First-principles data

According to DFT-PBEsol, YInAlN₃ [P-3m1] (P-3m1 chemical order, 33% hetero-pairs) has an effective mass of electrons of 0.41 m0. At the DFT-HSE06 level, sulvanite Cu₃TaTe₄ shows a theoretical E_g^dir of 2.301 eV. At the DFT-PBEsol level, Sn₃SeTe₂ [P-3m1] (at the lattice parameters of Pb₃SeTe₂) shows a C44 of 37.87 GPa, a Voigt-Reuss-Hill Poisson ratio ν_VRH of 0.202, a polycrystalline longitudinal sound velocity of 3.418 km s⁻¹, a shear sound speed (polycrystalline) of 2.089 km s⁻¹ and an elastic Debye temperature θ_D of 217.1 K. At the DFT-PBEsol level, ordered W₀.₂₅Mo₀.₇₅ [C2/m] shows a density of states within about 0.2 eV of the Fermi energy of 0.559 states/eV per atom. According to GW (G0W0@PBE), ordered In₀.₂Ga₀.₈As [I-4] has a theoretical E_g^dir of 0.988 eV. In experiments on In0.2Ga0.8As (alloy, F-43m), the band gap is 1.13 eV (film, 300 K, direct, epitaxial single crystal on (100) GaAs, n = 1e17 to 1e18 cm-3, electroreflectance). At the DFT-HSE06 level, ordered InSb₀.₂₅P₀.₇₅ [P-43m] shows a theoretical band gap E_g of 0.65 eV. At the PET-OMat-S (machine-learned potential) level, CoAl₂ [P-3m1] shows a C44 of 47.23 GPa, a Voigt-Reuss-Hill Poisson ratio ν_VRH of 0.307, a polycrystalline longitudinal sound velocity of 6.343 km s⁻¹, a shear sound speed (polycrystalline) of 3.344 km s⁻¹ and an elastic Debye temperature θ_D of 465.8 K. At the DFT-r2SCAN level, ordered Ta₀.₃₇₅Nb₀.₆₂₅N [P3m1] ((0001) in-plane biaxial strain of -1.6%) shows an ε_zz (z normal to the (0001) plane) of 0.580 %.